First-principles data

At the DFT (PBEsol) level, HfV2Ag2 in Cmcm shows a volume per atom of 16.2 Å3/atom.

At the DFT (PBEsol) level, In8Al4P6SbAs5 in Cm, No. 8 shows a volume per atom of 25.4 Å3/atom.

At the r2SCAN+D3(BJ) level, La2SnI2 in P-3m1, No. 164 shows a volume per atom of 40.5 Å3/atom.

According to MACE-MPA-0 (machine-learned potential), Pb2SnSe3 in Cmmm has a volume per atom of 29.4 Å3/atom.

According to PET-OMat-S (machine-learned potential), Ca2Rh in I4/mcm has a volume per atom of 26.1 Å3/atom.

According to r2SCAN meta-GGA, Sc2S in P63/mmc, No. 194 has a volume per atom of 21.0 Å3/atom.

At the r2SCAN meta-GGA level, La4Zn4SiGe3 in Imm2, No. 44 shows a volume per atom of 23.0 Å3/atom.

At the PET-OMat-S (machine-learned potential) level, Mg4Ce2PtCu in Amm2, No. 38 shows a volume per atom of 22.6 Å3/atom.